First-principles data

rVV10 run on rhombohedral NbS8Zr3 in R-3m finished: lowest zone-center optical phonon frequency (negative if imaginary) = 59.85 1/cm